DFT results

AlTi₂C [P6₃/mmc, hexagonal], Na diffusion by exchange with a vacancy, occupying the Al lattice site, associated with a missing Al atom / r2SCAN meta-GGA (remark: a structure wasn't relaxed in its final electronic state) / magnetic moment of Na (at the transition state): 0.13 μB / relaxation volume (at the transition state): 9.7 Å³ / shortest Na-Ti distance (at the transition state): 2.89 Å / shortest Na-Al distance (at the transition state): 3.11 Å